{"formula": "Li2Mo6P3Cl3", "sg": "Pm", "case": "neutral point defect Cl_Mo (site 2 of 6), 28-atom cell, chemical potentials of the pure elements", "xc": "LDA", "remark": "doubtful: it includes the strain energy of another functional's geometry", "formation energy [eV]": 1.04}
{"formula": "Se", "sg": "P3121", "case": "neutral point defect v_Se, 27-atom cell, chemical potentials of the pure elements", "xc": "LDA", "remark": "doubtful: it includes the strain energy of another functional's geometry", "formation energy [eV]": 1.44}
{"formula": "Zn3In2O6", "sg": "R3m", "case": "neutral point defect v_O (site 6 of 6), 33-atom cell, chemical potentials of the pure elements", "xc": "PBE+D3(BJ)", "remark": "doubtful: it includes the strain energy of another functional's geometry", "formation energy [eV]": 4.00}
{"formula": "RuCoSi2Sb2", "sg": "R3m", "case": "neutral point defect v_Ru, 24-atom cell, chemical potentials of the pure elements", "xc": "PBEsol", "formation energy [eV]": 0.64}
{"formula": "MnFePd6", "sg": "Fm-3m", "case": "neutral point defect Pd_Mn, 32-atom cell, chemical potentials of the pure elements", "xc": "rVV10", "formation energy [eV]": 0.84}
{"formula": "CaIn", "sg": "I4/mmm", "case": "neutral point defect In_Ca (12-fold site), 32-atom cell, In-rich growth conditions", "xc": "PET-MAD-S 1.6 (machine-learned potential)", "formation energy [eV]": -0.01}
{"formula": "Ge2SbGaTe5", "sg": "P3m1", "case": "neutral point defect v_Te (next to 3 Ga), 36-atom cell, chemical potentials of the pure elements", "xc": "rev-vdW-DF2", "formation energy [eV]": 1.00}
{"formula": "W2S3Se", "sg": "P3m1", "case": "neutral point defect v_Se, 24-atom cell, chemical potentials of the pure elements", "xc": "PBE+D3(BJ)", "formation energy [eV]": 2.78}